Calculated properties

DFT-r2SCAN gives La6FeGa2 (P-62m) an electrons per atom (filled shells, La 5d) of 2.3, a band centre from the Fermi level (filled shells, La 5d) of -1.23 eV, an electrons per atom (filled shells, La 4f) of 0.1, a band centre from the Fermi level (filled shells, La 4f) of -0.79 eV, an electrons per atom (filled shells, Fe 3d) of 6.6 and a band centre from the Fermi level (filled shells, Fe 3d) of -2.46 eV.
DFT-r2SCAN predicts that CaZr$_{2}$Pt$_{2}$ (#139) has a unscreened plasma energy of free electrons of 3.32 eV, a least unscreened plasma energy over polarisations of 2.99 eV, a lowest plasmon of 10.94 eV, a sunlight absorbed by an opaque piece of 50 %, a daylight through a 10 nm film of 33 % and a width of hyperbolic range of 0.00 eV.
DFT-r2SCAN gives Mg2Au2Sn (P4/mbm) a unscreened plasma energy of free electrons of 6.99 eV, a least unscreened plasma energy over polarisations of 6.82 eV, a lowest plasmon of 11.12 eV, a plasmonic quality −ε1/ε2 at 633 nm of 0.93, a sunlight absorbed by an opaque piece of 19 % and a daylight through a 10 nm film of 17 %.
DFT-r2SCAN gives Fe$_{2}$Pd$_{6}$Cu (#69) a field gradient Vzz (Fe) of -0.72 ×10²¹ V/m², a field gradient's asymmetry (Fe) of 0.97, a field gradient Vzz (Cu) of -1.51 ×10²¹ V/m², a field gradient's asymmetry (Cu) of 0.04, a quadrupole coupling size (Cu) of 8.02 MHz and a highest NQR line (Cu) of 4.01 MHz.
r2SCAN+rVV10 shifted to the HSE06 gap gives C$_{7}$H$_{10}$OS$_{4}$Si (#2) a refractive index at long wavelengths of 1.86, an electronic permittivity of 3.47, a refractive index at 589 nm of 1.91, a birefringence at long wavelengths of 0.258, a birefringence at 589 nm of 0.288 and a Abbe number of 23.
r2SCAN+rVV10 gives Cm$_{2}$SnI$_{2}$ (#164) an electron density of states mass of 0.82 m_e, an effective density of conduction states at 300 K of 1.8e+19 per cm³, a distance to the next conduction band of its spin of 0.00 eV, a hole mass of 1.2 m_e, a hole density of states mass of 1.8 m_e and an effective density of valence states at 300 K of 6.1e+19 per cm³.
r2SCAN+U shifted to the HSE06 gap gives LiCr(PO4)(OH) (P-1) a refractive index at long wavelengths of 1.75, an electronic permittivity of 3.05, a refractive index at 589 nm of 1.77, a birefringence at long wavelengths of 0.027, a birefringence at 589 nm of 0.028 and a Abbe number of 46.
DFT-r2SCAN predicts that Y$_{4}$SiCBi (#63) has an elastic constant (C11) of 139 GPa, an elastic constant (C12) of 32.6 GPa, an elastic constant (C13) of 46.8 GPa, an elastic constant (C22) of 161 GPa, an elastic constant (C23) of 34.3 GPa and an elastic constant (C33) of 138 GPa.
r2SCAN+rVV10 gives GeSe$_{2}$ (#43) a mean Bader basin volume (Ge) of 15.3 Å³ and a mean Bader basin volume (Se) of 35.3 Å³.
DFT-r2SCAN gives AgBiF$_{4}$ (#109) a distance to the next valence band of 0.00 eV.
DFT-r2SCAN predicts that Cu$_{6}$ScO$_{8}$ (#225) has a states at the Fermi level of 0.10 per eV per atom.
r2SCAN+rVV10 gives C$_{23}$H$_{14}$O (#2) a hole mass (along a) of 3.9 m_e.
DFT-r2SCAN predicts that CuInGeS$_{4}$ (#82) has a mean Bader charge (Cu) of 0.55 e, a mean Bader charge (In) of 1.34 e, a mean Bader charge (Ge) of 1.39 e and a mean Bader charge (S) of -0.82 e.
DFT-r2SCAN predicts that Fr$_{2}$SeF$_{6}$ (#164) has a mean Bader charge (Fr) of 0.95 e, a mean Bader charge (Se) of 2.31 e and a mean Bader charge (F) of -0.70 e.
r2SCAN+rVV10 predicts that Tl$_{2}$MnU$_{2}$Se$_{6}$ (#12) has a states at Fermi level with spin-orbit coupling of 0.23 per eV per atom.
DFT-r2SCAN predicts that Ca$_{2}$Pd$_{6}$P (#12) has an elastic constant (C46) of -4.2 GPa.
DFT-r2SCAN gives Li$_{3}$Sc$_{2}$NpS$_{6}$ (#12) an energy above hull of 26 meV/atom, a cohesive energy of 4.87 eV/atom, a density of 3.89 g/cm³ and a formation energy with spin-orbit coupling of -1.953 eV/atom.
DFT-r2SCAN predicts that MgAl$_{2}$O$_{4}$ (#156) has a distance to the next valence band of 0.00 eV.
r2SCAN+rVV10 gives RbBeInBr4 (P21/m) a nearest neighbours (Be–Br) of 2.18 Å, a nearest neighbours (In–Br) of 3.22 Å and a nearest neighbours (Rb–Br) of 3.34 Å.
r2SCAN+rVV10 gives BaSnSiS$_{4}$ (#11) a field gradient Vzz (Ba) of 5.04 ×10²¹ V/m², a field gradient's asymmetry (Ba) of 0.45, a quadrupole coupling size (Ba) of 28.7 MHz, a highest NQR line (Ba) of 14.8 MHz, a field gradient Vzz (Sn) of 11.6 ×10²¹ V/m² and a field gradient's asymmetry (Sn) of 0.82.
DFT-r2SCAN predicts that Ca$_{12}$Cu$_{6}$Al (#204) has an electrons per atom (filled shells, Cu 3d) of 9.9, a band centre from the Fermi level (filled shells, Cu 3d) of -3.03 eV, an electrons per atom (filled shells, Al 3p) of 3.7 and a band centre from the Fermi level (filled shells, Al 3p) of -0.95 eV.
r2SCAN shifted to the HSE06 gap gives CrN$_{2}$ (#187) a refractive index at long wavelengths of 4.54, an electronic permittivity of 20.6, a refractive index at 589 nm of 5.21, a birefringence at long wavelengths of 0.099, a birefringence at 589 nm of 0.774 and an onset of direct absorption at 1 per μm of 0.97 eV.
r2SCAN+rVV10 predicts that ZrI$_{4}$ (#15) has an elastic constant (C46) of 0.1 GPa.
DFT-r2SCAN gives Zr6NiAu2 (P-62m) an absorption of a small sphere in water (400 to 700 nm) of 16 μm²/μm³ and an absorption of a small sphere in water (700 to 1350 nm) of 5.0 μm²/μm³.